Calculated properties

Task: estimate the r2SCAN meta-GGA result for the (011) surface of Y2Mo4O15 (P21/c) (ending in O over 2 O).
Answer: calculated forbidden gap width at the crystal surface 3.21 eV

Q: What does r2SCAN meta-GGA give for the (410) face of MoVAlO₇ (Pnma, no. 62) (O termination above O and 2 O)?
A: The calculated forbidden gap width at the crystal surface is 2.61 eV.

Q: What does r2SCAN+rVV10 give for the (111) face of vacancy-ordered double perovskite rubidium hexabromotitanate(IV) (RbBr₃ termination above Ti)?
A: The calculated forbidden gap width at the crystal surface is 1.69 eV.

Q: What does r2SCAN meta-GGA give for the (111) surface of Er2Si2O7 (C2/m) (ending in O over ErO) (remark: 4f levels left out)?
A: The calculated forbidden gap width at the crystal surface is 4.81 eV.

Task: estimate the r2SCAN meta-GGA result for the (102) face of CaBaO₂ (Pnma, no. 62) (Ba termination above O, Ba and O).
Answer: calculated forbidden gap width at the crystal surface 2.51 eV

Task: estimate the r2SCAN meta-GGA result for the (100) face of dipotassium dimolybdate (P1̄, no. 2) (O termination above O).
Answer: calculated forbidden gap width at the crystal surface 3.81 eV

Q: What does r2SCAN+rVV10 give for the (100) surface of BaDy2S4 (Pnma) (ending in Ba over S) (remark: 4f levels left out)?
A: The calculated forbidden gap width at the crystal surface is 2.03 eV.

Task: estimate the r2SCAN meta-GGA result for the (112̄2) face of Sc₂H₃P₃O₉ (P6₃/m, no. 176) (H (out of H₂O₂) termination above O, O (out of PO), HO (out of HPO), Sc₂PO, O, P (out of HPO), P (out of PO), HO₂ (out of H₂O₂) and 2 O).
Answer: calculated forbidden gap width at the crystal surface 4.66 eV

Task: estimate the r2SCAN meta-GGA result for the (10-17) surface of calcite-type ScBO3 (R-3c) (ending in half a plane of ScO2 over BO).
Answer: calculated forbidden gap width at the crystal surface 3.30 eV

Q: What does r2SCAN meta-GGA give for the (101̄1) face of K₂SnN₆H₁₂ (R3̄, no. 148) (H termination above NH₂)?
A: The calculated forbidden gap width at the crystal surface is 2.96 eV.

Q: What does r2SCAN meta-GGA give for the (010) face of Ru₂SrBa₃O₉ (C2/c, no. 15) (half a plane of Ba₂Sr₂ termination above O)?
A: The calculated forbidden gap width at the crystal surface is 1.33 eV.

Task: estimate the r2SCAN meta-GGA result for the (101) face of AgAsS (Pnma, no. 62) (S termination above Ag).
Answer: calculated forbidden gap width at the crystal surface 0.00 eV

Task: estimate the r2SCAN+rVV10 result for the (100) surface of K2PdBr4 (P4/mmm) (ending in half a plane of K over 2 Br).
Answer: calculated forbidden gap width at the crystal surface 1.34 eV

Task: estimate the r2SCAN+U result for the (0001) face of VTa₂Ba₃O₉ (P3̄m1, no. 164) (half a plane of V termination above Ba).
Answer: calculated forbidden gap width at the crystal surface 0.77 eV

Q: What does r2SCAN+rVV10 give for the (001) surface of Bi2GeS4 (Pnma) (ending in 2 S over Ge)?
A: The calculated forbidden gap width at the crystal surface is 1.07 eV.

Q: What does r2SCAN+rVV10 give for the (021) face of C₁₀H₈CdCl₂N₂ (Pban, no. 50) (half a plane of H termination above 2 C)?
A: The calculated forbidden gap width at the crystal surface is 3.03 eV.

Q: What does r2SCAN meta-GGA give for the (001) face of Sn₃Ba₄O₁₀ (I4/mmm, no. 139) (O termination above Ba)?
A: The calculated forbidden gap width at the crystal surface is 2.08 eV.

Q: What does r2SCAN+U give for the (011̄2) face of WCrF₆ (R3̄, no. 148) (F termination above 2 F)?
A: The calculated forbidden gap width at the crystal surface is 1.38 eV.

Task: estimate the r2SCAN+U result for the (10-1) surface of ZnNi9O10 (P-1) (ending in 2 O (out of Ni2O2) over 2 Ni (out of Ni2O2), Ni2O2 and ZnNiO2).
Answer: calculated forbidden gap width at the crystal surface 1.04 eV

Task: estimate the r2SCAN meta-GGA result for the (001) face of chalcopyrite Ga₂AsP (half a plane of Ga termination above AsP).
Answer: calculated forbidden gap width at the crystal surface 1.14 eV

Q: What does r2SCAN+rVV10 give for the (001) face of ZnCdSe₂ (P4̄m2, no. 115) (half a plane of Zn termination above Se)?
A: The calculated forbidden gap width at the crystal surface is 1.30 eV.

Q: What does r2SCAN meta-GGA give for the (101̄1) face of ScY₂N₃ (P3̄m1, no. 164) (half a plane of Sc termination above N)?
A: The calculated forbidden gap width at the crystal surface is 0.46 eV.

Task: estimate the r2SCAN meta-GGA result for the (11-20) surface of YScO3 (P63cm) (ending in Sc3O6 over Y6O6).
Answer: calculated forbidden gap width at the crystal surface 3.47 eV

Q: What does r2SCAN meta-GGA give for the (011) face of Sr₂SiS₄ (P2₁/m, no. 11) (SrS termination above S)?
A: The calculated forbidden gap width at the crystal surface is 3.40 eV.